Computed values

Nb3WMo8 (Immm), (001) surface, 4.7 Å film; r2SCAN; density of states N(E) averaged over approximately EF ± 0.2 eV: 1.577 states/eV per atom
molybdenum carbide (Mo4C3) (R3m), (11-20) slab, 6.0 Å thick film; LDA; density of states N(E) averaged over approximately EF ± 0.2 eV: 0.630 states/eV per atom
intermetallic ZrTa5Nb4 (P4/mmm); r2SCAN+SOC; density of states N(E) averaged over approximately EF ± 0.2 eV: 1.350 states/eV per atom
SnTi4PN2 (P-6m2); vdW-DF3-opt2; density of states N(E) averaged over approximately EF ± 0.2 eV: 0.549 states/eV per atom